| Crystal | Space group | Functional | Remark | Energy of mixing from WMoS4 and WSnS4 in the P-6m2 structure [meV/atom] |
|---|---|---|---|---|
| MoSnW2S8 | Pmm2 | DFT (LDA) | doubtful: it includes the strain energy of another functional's geometry | 92.95 |